First-principles data

AM05 run on Sr2LaLuF10 (C2) (remark: doubtful) finished: electron effective mass = 4.91 m0